chlorine-modified silicon (100) (starting surface: clean, p(2×2) asymmetric dimers, amount added: 1.7 atoms/nm²), recoil ejection of Cl from the surface, kick along the outward normal to the Cl atom, which has 1 Cl-Si bond to the surface and is outermost, 1.18 nm² cell at 0 K, one trajectory after a recoil of 5.063 eV by r2SCAN molecular dynamics → surface-normal KE of Cl (t = 10.15 fs) 4.12 eV, surface-normal KE of Cl (t = 22.47 fs) 2.78 eV, surface-normal KE of Cl (t = 37.7 fs) 1.71 eV, surface-normal KE of Cl (t = 57.33 fs) 0.98 eV, surface-normal KE of Cl (t = 80.94 fs) 0.66 eV